First-principles data

Calculations on intermetallic Ni$_{7}$Al$_{3}$ (space group C2/m) with DFT (r2SCAN) yield an a-axis lattice constant of 12.78 Å, a b lattice parameter of 3.641 Å, a lattice parameter c of 4.959 Å, a ρ of 7.351 g/cm³, a mean nearest-neighbour distance of 2.431 Å and a lattice parameter β (conventional cell) of 105.6 degrees.